At the SOGGA level, the (100) Na2CN2 surface in C2/m (14.2 Å film) shows an EA of 1.65 eV.